When the reaction O-H* + HfCp(NMe2)3 → O-Hf(C5H5)(NMe2)2* + HNMe2 (HfCp(NMe2)3 = (cyclopentadienyl)tris(dimethylamido)hafnium) at a full inhibitor layer of butylphosphonic acid (bound by BuPO3H2 + OH* → PC4H10O3* + H2O; 3.3 per nm²), less one molecule per cell, on non-crystalline HfO2 with 6.7 surface OH groups per square nanometer (1.19 nm² slab cell, gas phase at 10 Pa) is calculated with transition-state theory on HSE06-D3(BJ)//r²SCAN+rVV10 (remark: not checked against measurements; from a constrained structure, not a true saddle; one patch of a glass that a learned potential made; with estimated vibrations), the log10 of net reaction events per site per second at 150 °C, disregarding competing reactions is 4.1, the log10 of net reaction events per site per second at 250 °C, disregarding competing reactions is 2.9 and the log10 of net reaction events per site per second at 350 °C, disregarding competing reactions is 1.2. When a Zn atom (bonded to 4 O; 3.67 Å from the defect) at interstitial H (charge +1; as a hydroxyl; nearest metals Zn at 2.5 Å, Zn at 2.5 Å, Zn at 2.5 Å, Zn at 2.9 Å and Ga at 2.9 Å) in gallium zinc oxide (amorphous, 1 Ga per 2 Zn) is calculated with DFT (r2SCAN) (remark: such values missed their lab check; a learned potential made the glass), the zinc-67 quadrupolar coupling C_Q is -23.6 MHz and the asymmetry parameter η of the electric field gradient tensor is 0.22. We ran rev-vdW-DF2 on CH3 adsorbed on the Ir(111) surface precovered with 5.8 × 10^14 I atoms/cm² (surface cell area 1.03 nm²) and found that its shortest adsorbate-to-substrate C–Ir bond distance is 2.12 Å and its r(C–H) within the adsorbate is 1.10 Å. We ran r²SCAN-D4//ωB97X-D3(BJ) on the unimolecular decomposition of BHCl(g) to BCl(g) and H(g) (remark: not checked against measurements) and found that its energy required to break the bond at T = 0 K is 3.01 eV.